DFT results

| compound | system | functional | remark | result |
|---|---|---|---|---|
| a-HfO₂ with 6.7 F/nm² | reaction [C4H9S]* + Ru(tmm)(CO)3 → [C4H9S]Ru(tmm)(CO)2* + CO (Ru(tmm)(CO)3 = tricarbonyl(trimethylenemethane)ruthenium) at a full inhibitor layer of butanethiol (bound by BuSH + F* → C4H9S* + HF; 4.2 per nm²), less one molecule per cell,, A = 1.19 nm² per cell | ωB97M-V//r2SCAN+rVV10 | not checked against measurements; an unconfirmed saddle; one patch of a glass that a learned potential made; the slab has a lower form | apparent barrier (transition state vs. separated reactants) 1.04 eV; activation energy from the adsorbed state 1.89 eV |
| TiN (100), bare | reaction Mo(CO)6 → Mo(CO)5* + CO* at a full inhibitor layer of ethanol (bound by EtOH → C2H5O* + ½ H2; 6.7 per nm²), A = 1.78 nm² per cell | rev-vdW-DF2//r2SCAN+rVV10 | not checked against measurements | reaction energy to the adsorbed products, relative to the separated reactants 0.65 eV |
| bare Ru(10-10) | reaction Hf(NMe2)4 → C8H23HfN4* + H* (by C-H scission; Hf(NMe2)4 = tetrakis(dimethylamido)hafnium) at a full inhibitor layer of (dimethylamino)trimethylsilane (bound by SiMe3(NMe2) → SiC5H14N* + ½ H2; 2.2 per nm²), less one molecule per cell,, 0.92 nm² cell, gas at 10 Pa | transition-state theory on rev-vdW-DF2//r2SCAN+rVV10 | not checked against measurements; crowded by its periodic images; its electronic state is in doubt; r2SCAN+rVV10's magnetism here may be an artefact; with estimated vibrations | Arrhenius activation energy at 250 °C, relative to the adsorbed state 0.31 eV; log10 of the rate constant from the adsorbed state in s⁻¹ at 250 °C 5.3 |
| pristine W(110) | HfCl4 adsorbed on a full inhibitor layer of phenol (bound by phenol → C6H5O* + ½ H2; 2.7 per nm²), less one molecule per cell,, A = 1.48 nm² per cell | r2SCAN+rVV10 | not checked against measurements | E_ads of the molecule (negative = bound) -2.73 eV |
| a-SiO₂ slab with 4.1 surface OH per nm² | tetrakis(dimethylamido)molybdenum adsorbed on a full inhibitor layer of bis(dimethylamino)dimethylsilane (bound by SiMe2(NMe2)2 + H* → SiC4H12N* + C2H7N; 2.1 per nm²), A = 1.45 nm² per cell | transition-state theory on optB88-vdW//r2SCAN+rVV10 | not checked against measurements; one patch of a glass that a learned potential made; the slab has a lower form; with estimated vibrations | decadic logarithm of the molecular desorption rate constant in s⁻¹ at 150 °C 9.3; decadic logarithm of the molecular desorption rate constant in s⁻¹ at 250 °C 11.1; decadic logarithm of the molecular desorption rate constant in s⁻¹ at 350 °C 12.3 |
| bare Cu(100) | tricarbonyl(trimethylenemethane)ruthenium adsorbed on a full inhibitor layer of aniline (bound by aniline → C6H6N* + ½ H2; 3.9 per nm²), less one molecule per cell,, 1.01 nm² cell | transition-state theory on r2SCAN+rVV10 | not checked against measurements; with estimated vibrations | Arrhenius activation energy of molecular desorption at 250 °C 0.54 eV; log10 of the pre-exponential factor for molecular desorption in s⁻¹ at 250 °C 17.6; decadic logarithm of the molecular desorption rate constant in s⁻¹ at 150 °C 11.0; decadic logarithm of the molecular desorption rate constant in s⁻¹ at 250 °C 12.3 |